Q: What does B2GP-PLYP-D3(BJ)//ωB97X-D3(BJ) give for the loss of C2H4 from Ru(C2H4)(CO)3 to give Ru(CO)3 in the gas phase (remark: not checked against measurements)?
A: The energy required to break the bond at T = 0 K is 1.60 eV.

Task: estimate the r²SCAN with semicore states result for an O atom (bonded to 2 Ga and 1 Zn at 1.83 to 1.99 Å) (the lower in coupling of 2 such) in amorphous In-Ga-Zn oxide (In:Ga:Zn = 1:3:2) (defect-free, quenched sample 4) (remark: such values missed their lab check; a learned potential made the glass).
Answer: ¹⁷O quadrupole coupling C_Q (eQV_zz/h) 2.97 MHz